First-principles data

Formula, Space group, Method, Result
cubic Gd₂O₃, -, DFT (PBE), largest single-site spin moment (m_max) 6.802 Bohr magnetons
LaSi2NbO8, I-4m2, DFT (PBEsol), G_Hill 66.82 GPa; E_VRH 178.7 GPa; elastic tensor component C11 330.6 GPa; elastic tensor component C12 51.05 GPa; elastic tensor component C13 122.5 GPa
ZnCdTe₂ (zinc cadmium telluride), Pm, vdW-DF-cx, calculated bandgap 0.85 eV
Sr2HfZrO6, I4/m, DFT (PBE), mean atomic volume 14.0 Å³ per atom